[PET-OMat-S+D3(BJ) (machine-learned potential)] MgCd₂Zn₅O₈ (space group Pm, No. 6), neutral Cd on the Zn site (site 5 of 5), 32-atom simulation cell, with respect to the elemental phases: formation energy E_f = 0.95 eV